Calculated properties

MgZn₃S₂Se₂ in Amm2, No. 38 / DFT (LDA) / theoretical minimum direct energy gap: 1.864 eV
ZnSiS₃ in R3c, No. 161 / DFT-PBE / stiffness matrix element C33: 124.5 GPa / stiffness matrix element C44: 16.57 GPa
beta-WP₂ / DFT-r2SCAN / formation energy: -0.4 eV atom⁻¹
GeSi₂O₆ in C2, No. 5, -2.4% biaxial strain in the (001) plane / DFT-PBEsol / energy difference ΔE with respect to the unstrained lattice: 4.421 meV per atom / direction-averaged in-plane stress σip (positive for tension): -1.966 GPa
tetragonal WO₃ in P4/ncc, No. 130 / PBE0@PBE / theoretical electronic band gap: 3.4 eV [experimental value: WO3 (P21/c): band gap 2.7 eV (n-type)]
AlCu in P4/mmm / DFT-r2SCAN (remark: without LO-TO splitting) / maximum zone-center phonon frequency (no LO-TO splitting): 270 cm^-1
C11b HfPd₂, +0.8% biaxial strain in the (001) plane / DFT-PBE / atomic volume: 17 Å³ per atom
SnSi6C7 in R3m / PET-MAD-S 1.6+D3(BJ) (machine-learned potential) / atomic volume: 11 Å³ per atom
Ga7AlP2As6 in R3, +1.2% biaxial strain in the (0001) plane / DFT-PBEsol / theoretical electronic band gap: 0.0 eV
In4Ga3AlN8 in Pm, -2% biaxial strain in the (001) plane / DFT-PBE / conduction-band effective mass: 0.08 m₀
ordered CsCl₀.₆Br₀.₄ in Cmmm, No. 65, -1% uniaxial strain along [010] / MACE-MPA-0 (machine-learned potential) / energy difference ΔE with respect to the unstrained lattice: 0.174 meV per atom / applied uniaxial stress (σ > 0 for tension): -0.142 GPa
CaIn₂ in P6₃/mmc, No. 194, -2.4% biaxial strain in the (0001) plane / MACE-MPA-0 (machine-learned potential) / energy difference ΔE with respect to the unstrained lattice: 9.507 meV per atom / direction-averaged in-plane stress σip (positive for tension): -2.487 GPa
La₂GaAlO₆ in P4/mmm, No. 123, at 7.5 GPa / WC / theoretical minimum direct energy gap: 3.577 eV
ordered Hg₃P₀.₅As₀.₅ in P-6m2, No. 187 / DFT (LDA) / D(E) averaged from about 0.2 eV below to about 0.2 eV above EF: 0.468 states/eV per atom
SrLaGaO₄ in I4mm, No. 107, +1.5% biaxial strain in the (110) plane / DFT-PBEsol (remark: doubtful) / hole effective mass (harmonic mean over directions): 1.052 m₀
ordered Ge₀.₄Si₀.₆ in Cm, No. 8 / GFN1-xTB (tight binding) / theoretical electronic band gap: 0.4 eV